DFT results

With r2SCAN meta-GGA, we obtain for GaAlAu10Sr2 [P-4m2, no. 115] (uniaxially strained by -1% along [001]) a density of states within about 0.4 eV of the Fermi level of 0.314 states/eV per atom and a uniaxial stress, positive in tension of -1.445 GPa.